We ran DFT (PBEsol) on interstitial C at a high-Σ asymmetric grain boundary in bcc W (Σ75, (3 -4 0)/(2 -11 10), 52.2°) (site 1 of 135, sorted from most to least stable with an ML potential, 0.66 solute atoms nm⁻²) (remark: not checked against measurements) and found that its segregation energy from its most stable site in bulk W (negative if bound) is -2.69 eV.